Computed values

Crystal & Symmetry & Theory & Theoretical band-gap energy [eV] \\
\hline
Rh$_{9}$TaPu$_{2}$ & P-3m1 & DFT-HSE06 & 0.0 \\